Computed values

Formula & Space group & Case & Method & Remark & Result \\
\hline
Ta2MgN4 & Cmcm & O substituting for N (next to 2 Mg and 2 Ta), substituted fraction x = 1/24 & HSE06 & - & calculated widest gap near the Fermi level 0.929 eV; calculated gap between filled and empty levels 0.000 eV \\
ZrTaNb & Cm & - & r²SCAN & - & lattice constant a 8.224 Å; lattice constant b 4.751 Å; lattice constant c 2.995 Å; density 10.36 g/cm³; mean distance to the nearest neighbour 2.867 Å; mean distance from Zr to its 14 nearest neighbours 3.122 Å \\
ZnAu2Ni & P4mm & (1 1 0) facet, 4.0 Å thin film & PBEsol+DMFT & - & largest lasting moment of a d shell in the paramagnet 0.313 μB; largest instantaneous moment of a d shell 0.968 μB; mass enhancement of the quasiparticles 1.864 \\
Ge3Te4 & C2/m & (001) surface, 12.4 Å film & r²SCAN & - & work function 4.96 eV \\
CoAl5 & P-3m1 & (10-10) surface, 4.9 Å film & r²SCAN & - & density of states within about 0.2 eV of the Fermi level 0.524 states/eV per atom; largest spin moment on one atom 1.272 μB \\
Al2InP2Sb & I-4m2 & (1 0 0) facet, 6.2 Å thin film & sX-LDA & - & ionization potential 5.24 eV \\
Ti3Ir & Immm & (010) surface, 4.4 Å film & HSE03 & - & density of states within about 0.2 eV of the Fermi level 1.434 states/eV per atom \\
Ba2SrS3 & P-3m1 & - & PBEsol & - & volume 30.0 Å³ per atom \\
hcp silver & - & Ni on a lattice site, substituted fraction x = 1/36 & r2SCAN+rVV10 & - & density of states within about 0.4 eV of the Fermi level 0.323 states/eV per atom \\
AuPd2Sr4 & R-3m & - & MS-PBEl & doubtful: it includes the strain energy of another functional's geometry & energy of formation -0.47 eV per atom \\
Pb7SSe4Te2 & Fmm2 & Na substituting for Pb (site 3 of 7), 1 in 14 & HSE06 & - & calculated widest gap near the Fermi level 0.554 eV; calculated gap between filled and empty levels 0.000 eV \\
Bi3In3Te2Se4 & P1 & - & optB88-vdW & doubtful: the gap is so narrow that the bands may be inverted & hole mass (harmonic mean over directions) 0.151 m_e \\
Sc8As3SeS4 & R-3m & Sn substituting for As, substituted fraction x = 1/6 & HSE12s & - & density of states within about 0.4 eV of the Fermi level 0.336 states/eV per atom \\
Li2NbF6 & P-31m & (10-11) surface, 12.5 Å film & r²SCAN & - & surface energy 0.36 J/m² \\
Ru2SrGe2 & Fddd & (0 1 0) facet, 7.8 Å thin film & PET-MAD-S 1.6 (machine-learned potential) & - & surface energy 1.64 J/m² \\
GaAgV & P4/nmm & Ta substituting for vanadium, substituted fraction x = 1/8 & optPBE-vdW & - & substitution energy 0.43 eV \\